First-principles data

According to HSE06+D3(BJ), a Si_Ga center (site 1 of 4) in 4H-gallium(II) selenide (12.5% Si-doped) (remark: doubtful) has a M_tot per cell of 0.251 Bohr magnetons and a largest single-site spin moment (m_max) of 0.063 Bohr magnetons.
At the rSCAN level, a neutral H interstitial in Na3As [P63/mmc] (24-atom cell) (remark: doubtful: the moment doesn't fit the electron count, so bands are partly filled on this k-mesh) shows a M_tot per cell of 0.788 Bohr magnetons and a largest single-site spin moment (m_max) of 0.058 Bohr magnetons.
According to vdW-DF2, iridium dioxide [Pa-3, #205] has a DOS within ~0.4 eV of EF of 0.627 states/eV per atom.
According to PBE, the (311) fcc ruthenium metal surface (slab thickness = 13.5 Å) has a DOS within ~0.2 eV of EF of 1.190 states/eV per atom.